First-principles data

HINi (space group No. 194), (11-20)-oriented surface, 8.8-Å-thick slab by PBE → density of states within about 0.2 eV of the Fermi level 0.653 states/eV per atom